low-density amorphous InGaZnO<sub>4</sub> (5.53 g/cm³), Ga atom (bonded to 4 O; 2.71 Å from the defect) at an O vacancy holding two H (charge 0; as two H on metals; the missing O was bonded to 1 In, 1 Ga and 1 Zn; nearest metals Zn at 2.6 Å, In at 2.6 Å, Ga at 2.7 Å, Zn at 2.9 Å and Zn at 3.2 Å)
functional: r²SCAN
remark: not checked against measurements; a learned potential made the glass; with the core hole its sign may differ
initial-state Ga 1s core-level binding energy shift relative to the Ga average in the defect-free film: 0.41 eV
ΔE<sub>B</sub>(Ga 1s, initial state) with respect to the same site in the defect-free cell: 0.37 eV

amorphous Si<sub>3</sub>N<sub>4</sub>, surface groups: 4.3 NH<sub>2</sub>/nm² + 4.3 NH/nm², reaction NH2* + iPrOH → OiPr* + NH3 (iPrOH = isopropanol), at a gas pressure of 10 Pa, in a 1.16 nm² simulation cell
functional: transition-state theory on ωB97M-V//r2SCAN+rVV10
remark: r2SCAN+rVV10 missed its lab check on sticking probabilities; its edge-sharing tetrahedra may be unusually reactive; one patch of a glass that a learned potential made; the slab has a lower form; with estimated vibrations
log10 of the surface reaction rate constant relative to the adsorbed state, k in s⁻¹, T = 250 °C: -4.0

reaction CoCp(CO)2(g) + 6 SiH2Cl2(g) → CoSi2(s) + 4 SiHCl3(g) + 5/2 C2H2(g) + 2 CO(g) + 4 H2(g)
functional: rev-vdW-DF2
remark: this method missed its lab check, putting depositions too far uphill
electronic contribution to the reaction energy: 5.08 eV
ΔG<sub>rxn</sub> (200 °C, each gas at 1 bar): 1.31 eV
ΔG<sub>rxn</sub> (300 °C, each gas at 1 bar): 0.62 eV
ΔG<sub>rxn</sub> (400 °C, each gas at 1 bar): -0.08 eV

wurtzite GaN with Gd on 16.7% of the cation sites, (0001) film at 0% biaxial strain, one quasi-random Ga40Gd8N48 cell, single domain
functional: LDA
remark: not checked against measurements
piezoelectric stress constant e33: 1.27 C/m2
piezoelectric stress constant e31: -0.59 C/m2
piezoelectric stress constant e15: -0.36 C/m2
effective piezoelectric stress coefficient e<sub>31</sub>,f of a clamped film: -1.10 C/m2

gas-phase reaction Ru(cyclo[CHCHCHCHN])(EtCp) + Si(OH)4 → Ru(cyclo[CHCHCHCHN])(OSi(OH)3) + EtCpH, second reactant: a molecular model of a silanol, in a model with no Si-H; surface modeled: silica; EtCpH: 1-ethylcyclopentadiene
functional: PBE0-D3(BJ)//ωB97X-D3(BJ)
remark: not checked against measurements; the saddle lies below the separated products
activation enthalpy ΔH‡ at 298 K for the singlet pathway from isolated reactants: 161.5 kJ/mol

Cl-covered Ir(111) at a coverage of 3.9 Cl atoms/nm², starting from the clean surface, removal of one surface atom as IrCl3(g), lateral cell area of 0.76 nm²
functional: r2SCAN+rVV10
remark: not checked against measurements; an upper bound
energy of removal at the most favourable site found, using surface ligands where any are needed: 8.23 eV

self-supporting (101)-cut sheet of orthorhombic HfO<sub>2</sub> (polar space group Pmn2_1, No. 31) made up of 8 layers of cations, bare slab, face polarity assigned from the unrelaxed cut, indices in the 3.4 × 5.1 × 3.8 Å basis
functional: r2SCAN+rVV10
remark: not checked against measurements; the film left that phase as it relaxed, and what it became depends on the search
effective coordination number (ECN) in cation layer 7, counting from the positively polarised face: 6.1
effective coordination number (ECN) in cation layer 8, counting from the positively polarised face: 5.1

diamond cubic Si (Fd-3m), Sn on Si's site next to a vacancy of Si, charge +1, spin 1/2, about C2h symmetry, nucleus: Si with 4 Si at 2.36 to 2.39 Å, 3.92 Å from the atom with the most spin, mean of 2 alike
functional: DD-PBE0 on HSE06 geometries
remark: sensitive to the k-mesh
spin density integrated over the atom's Voronoi cell: 0.014 electrons

the gas-phase silylation AlF3 + SiH2Cl2 → Al(SiHCl2)F2 + HF
functional: transition-state theory with Eckart tunneling on ωB97M-V//ωB97X-D3(BJ)
remark: not checked against measurements
common logarithm of the high-pressure limiting rate coefficient in cm³ molecule⁻¹ s⁻¹ at 100 °C: -37.8
common logarithm of the high-pressure limiting rate coefficient in cm³ molecule⁻¹ s⁻¹ at 200 °C: -32.6
common logarithm of the high-pressure limiting rate coefficient in cm³ molecule⁻¹ s⁻¹ at 300 °C: -29.3
common logarithm of the high-pressure limiting rate coefficient in cm³ molecule⁻¹ s⁻¹ at 400 °C: -26.9

4H-SiC (P6<sub>3</sub>mc), substitutional Sr on the C site (SrC), substitutional 2a site bonded to 4 Si, mean bond length at the site 1.89 Å, chemical-potential limit that minimises the formation energy, μ_Sr − μ_Sr(elemental) = -0.88 eV, μ_C − μ_C(elemental) = -0.41 eV
functional: r2SCAN with HSE06 band edges
remark: a lower state may be missing; not converged with the cell's size; not checked against measurements
ΔE<sub>f</sub>(q = +2) with the Fermi energy at the VBM: 8.16 eV
ΔE<sub>f</sub>(q = +1) with the Fermi energy at the VBM: 10.18 eV

the gas-phase dissociation ScMe → Sc + CH3
functional: ωB97M-V//ωB97X-D3(BJ)
remark: not checked against measurements; spin-contaminated
bond dissociation energy at 0 K: 2.26 eV

amorphous Ga-Zn-O with Ga:Zn = 5:1, O atom (neighbours Ga at 1.90 Å (which has 3 O), Ga at 1.91 Å (5 O), Ga at 1.97 Å (5 O); 3.41 Å from the defect) at an O vacancy (charge +1; the missing O was bonded to 3 Ga; nearest metals Ga at 1.9 Å, Ga at 2.1 Å, Ga at 2.4 Å, Ga at 2.4 Å and Ga at 3.2 Å)
functional: HSE06 on r2SCAN geometries
remark: a learned potential made the glass; this form is never the stable one in HSE06
atomic s spin population ρ<sub>s</sub> in the PAW sphere: 0.007 electrons
on-site p spin magnetisation within the PAW radius: 0.059 electrons

reaction Ti(N(CH3)2)2(NH3)* → Ti(N(CH3)2)2* + NH3* on N/Ti-terminated TiN(100)
functional: r2SCAN+rVV10//rev-vdW-DF2
remark: the same calculation in rev-vdW-DF2 missed its lab check
activation barrier relative to the adsorbed reactant: 0.52 eV

Al(N(CH3)2)2(Me-amd) adsorbed on Al-terminated RuAl(100), Me-amd: N,N'-dimethylacetamidinate
functional: rev-vdW-DF2
remark: this method missed its lab check
surface binding energy of the adsorbate, E<sub>b</sub> (negative if bound): -2.89 eV
E<sub>f</sub> (vs. Al(s), CH<sub>4</sub>(g), NH<sub>3</sub>(g), H<sub>2</sub>(g)): 3.82 eV

gas-phase dissociation GeCl2(PMe3) → GeCl2 + PMe3
functional: B2GP-PLYP-D3(BJ)//ωB97X-D3(BJ)
remark: not checked against measurements
bond dissociation energy at 0 K: 1.22 eV

wurtzite AlN (P63mc), interstitial Fe, charge +2, no free-carrier scattering, 1e20 defects/cm³
functional: HSE06 (partly with r2SCAN force constants) + T-matrix and Boltzmann transport
remark: the same calculation in r2SCAN missed its lab check on dopants that give free carriers; the defect's scattering is probably a little low
defect contribution to the mean phonon scattering rate at 2 THz: 0.74 ns⁻¹
defect contribution to the mean phonon scattering rate at 3 THz: 4.1 ns⁻¹
defect contribution to the mean phonon scattering rate at 4 THz: 14 ns⁻¹
defect contribution to the mean phonon scattering rate at 6 THz: 67 ns⁻¹
defect contribution to the mean phonon scattering rate at 8 THz: 120 ns⁻¹
defect contribution to the mean phonon scattering rate at 12 THz: 150 ns⁻¹

bare Cu(111), reaction C2H3O2* + NH3 → AcOH + NH2* at a full inhibitor layer of acetic acid (bound by AcOH → C2H3O2* + ½ H2; 6.7 per nm²), 1.48 nm² cell
functional: r2SCAN+rVV10
remark: this method missed its lab check on layers' densities and losses; other bonds change too
E<sub>TS</sub> relative to the separated reactants: 0.28 eV
reaction energy before product desorption, relative to the separated reactants: 0.27 eV
ΔE<sub>r</sub> for non-interacting reactants going to non-interacting products: 0.95 eV
ΔE<sub>des</sub> (gaseous product): 0.68 eV

Ru<sub>2</sub>Al<sub>3</sub> (I4/mmm), complex of one Al atom on an Ru site and one Ru vacancy
functional: PBEsol + transition-state theory with r2SCAN vibrations
remark: the same calculation in r2SCAN missed its lab check on diffusion in compounds; uses lower magnetic states in which it wasn't relaxed
log10 of the defect diffusion coefficient along the c axis in cm²/s at 300 °C: -27.8

gas-phase dissociative electron attachment e⁻ + SnCl3(NMe2) → SnCl2(NMe2)⁻ + Cl
functional: B2GP-PLYP-D3(BJ)//ωB97X-D3(BJ)
remark: not checked against measurements
thermochemical reaction threshold ΔE(0 K): 0.10 eV

Al<sub>0.67</sub>Sc<sub>0.33</sub>N in the NaCl (B1) structure with 18.8% titanium on the metal sites and compensating metal vacancies on 6.25% of them, 0 GPa, Al<sub>20</sub>Sc<sub>16</sub>Ti<sub>9</sub>N<sub>48</sub> quasirandom supercell, single configuration
functional: r2SCAN+rVV10
remark: not checked against measurements
unit-cell parameter a: 4.256 Å

Ru/Si-terminated CsCl-structured RuSi(110) with adsorbed cyclo[CH<sub>2</sub>CH<sub>2</sub>CH<sub>2</sub>CH<sub>2</sub>CHCH]
functional: r2SCAN+rVV10//rev-vdW-DF2
remark: the same calculation in rev-vdW-DF2 missed its lab check on binding energies
ΔG of adsorption at 200 °C and a pressure of 10 Pa, harmonic adsorbate model: 0.26 eV
ΔG of adsorption at 300 °C and a pressure of 10 Pa, harmonic adsorbate model: 0.52 eV
ΔG of adsorption at 400 °C and a pressure of 10 Pa, harmonic adsorbate model: 0.78 eV

oxygen vacancy in amorphous indium–gallium oxide (In:Ga atomic ratio 1:1), simulation cell of 180 atoms, sample ID 5
functional: DD-PBE0 + transition-state theory with r2SCAN prefactors
remark: a learned potential made the glass; not checked against measurements
log₁₀ D<sub>q</sub> (cm² s⁻¹), q = +2, at 100 °C: -14.7
log₁₀ D<sub>q</sub> (cm² s⁻¹), q = +2, at 200 °C: -12.1
log₁₀ D<sub>q</sub> (cm² s⁻¹), q = +2, at 300 °C: -10.3
log₁₀ D<sub>q</sub> (cm² s⁻¹), q = +2, at 400 °C: -9.1

initially bare Si0.5Ge0.5(100), with buckled dimers (p(2×2)), after adsorbing 6.5 HF per nm², removal of one surface atom as GeH2(g), lateral cell area of 1.23 nm²
functional: HSE06//r2SCAN+rVV10
remark: not checked against measurements; a rebuilt layer, which a real surface needn't reach; an upper bound; one random arrangement of the alloy
energy of removal at the most favourable site found, using surface ligands where any are needed: 2.63 eV

clean Mo(110) surface, MoCl5 adsorbed on a full inhibitor layer of acetic acid (bound by AcOH → C2H3O* + O* + ½ H2; 3.9 per nm²), lateral cell area: 1.54 nm²
functional: r2SCAN+rVV10
shortest molybdenum–oxygen distance, from the molecule to an inhibitor: 2.19 Å
shortest chlorine–molybdenum distance, from the molecule to the surface: 2.52 Å
Δz of the precursor's Mo from the undisturbed layer's top heavy atom, positive above it: 0.3 Å
Bader charge of the adsorbate: -0.99 e

bare TiN(100) vs. amorphous SiO<sub>2</sub> (4.1 OH nm⁻²), initial uptake of (1-ethyl-1,4-cyclohexadiene)(ethylbenzene)ruthenium after the inhibitor acetic acid (100 Pa; a layer with a one-molecule gap in each cell wherever it stays), precursor partial pressure 10 Pa
functional: transition-state theory on optB88-vdW//r2SCAN+rVV10 (no better than guessing on published processes)
remark: r2SCAN+rVV10 missed its lab check on sticking probabilities; first steps on ideal surfaces, not a film's selectivity; one patch of a glass that a learned potential made; the limits are for a further step that takes 1 s or no time; the reference surface relaxed to a lower form; the slab has a lower form; this approach missed its lab check on selectivity; uptake on SiO2 is rough; uptake on TiN(100) is rough
lower bound on log₁₀(r_TiN(100)/r_SiO<sub>2</sub>) at 150 °C: -14.7
upper end of the estimated range of log10 of the TiN(100)-to-SiO<sub>2</sub> uptake rate ratio at 150 °C: -10.0

amorphous In-Ga-Zn-O (In:Ga:Zn = 4:2:3), O atom (bonded to 1 Ga and 2 Zn at 1.85 to 1.93 Å), pristine structure from quench run 2
functional: r2SCAN with semicore states
remark: such values missed their lab check; a learned potential made the glass
¹⁷O NMR quadrupolar coupling parameter C_Q: 5.86 MHz

α-quartz GeO<sub>2</sub> (P3<sub>1</sub>21), substitutional F on the O site (FO), charge 0, spin 1/2, about C1 symmetry, nucleus: O with 2 Ge at 1.73 to 1.78 Å, 1.78 Å from the atom with the most spin
functional: PBEsol on HSE06 geometries
remark: this charge is never the stable one
isotropic ¹⁷O HFCC: -83.6 MHz
b(¹⁷O) in A∥ = a + 2b: -13.1 MHz
¹⁷O C<sub>Q</sub>: -7.33 MHz
spin density integrated over the atom's Voronoi cell: 0.087 electrons

dried a-SiO<sub>2</sub> slab with a free OH coverage of 1.4 nm⁻² and strained Si exposed at the surface, N atom (in C9H24N3Zr; bonded to 2 C and Zr; N-C 1.44 to 1.45 Å, N-Zr 2.04 Å) of reacted Zr(NEtMe)4 (split into C9H24N3Zr (on O and Si) and C3H8N (on Si)), at a coverage of 0.69/nm²
functional: PBEsol ΔSCF on r2SCAN+rVV10 geometries
remark: its lab check passed, but had no case like this; one small patch, and a learned potential made the glass; the surface is metastable, as it has a lower form; other products may be lower
N 1s binding energy (referenced to the vacuum level of the adsorbate-free surface, calibrated to one measured line): 403.07 eV

amorphous Ga<sub>2</sub>O<sub>3</sub> (a-Ga<sub>2</sub>O<sub>3</sub>), Ga atom (bonded to 4 O; 3.42 Å from the defect) at an O vacancy (charge 0; the missing O was bonded to 3 Ga; nearest metals Ga at 1.4 Å, Ga at 1.6 Å, Ga at 2.1 Å, Ga at 3.0 Å and Ga at 3.4 Å)
functional: r²SCAN
remark: such values missed their lab check; a learned potential made the glass
⁷¹Ga quadrupole coupling constant (C_Q): -13.3 MHz
electric-field-gradient (EFG) asymmetry η: 0.30

aqueous cleavage of the Si-As bond of Si(OH)3-AsH2 (a cluster model of arsenic-doped silicon) by HF, 3 additional explicit water molecules, 1 M etchant, associative mechanism
functional: r2SCAN-D4/SMD//B3LYP-D4
remark: this method missed its lab check
Δ‡G at 25 °C (greatest increase from the reactants or any preceding local minimum): 53.9 kJ/mol
log10 of the Eyring rate constant per bond (s⁻¹) at 25 °C and 1 M etchant: 3.3

bcc Mo(110) / one sheet of h-BN / bcc Mo(110) junction, listed from the bottom up, matched at 7:9:7 surface cells, strained by up to 1.3%, each crystal's close-packed rows turned from the last one's by 6° then 6°, taking the sheet's zigzag rows
functional: r2SCAN+rVV10
remark: an idealized interface; a layer is distorted or partly rebuilt
Bader charge transfer per unit area, bottom Mo (positive when this Mo donates electrons): 2.1 e/nm²
net Bader charge per area of the h-BN: -4.5 e/nm²
net charge per unit area of the top Mo from Bader analysis: 2.3 e/nm²

gaseous PH2(SiH3)⁻, doublet, anion of: (silyl)phosphine
functional: ωB97X-D3(BJ)
remark: the ion is at best metastable
P–H distance (center to ligand): 1.420 Å
d(P–Si): 2.536 Å
angle subtended at P by two H atoms: 93 °
H–P–Si angle: 96 °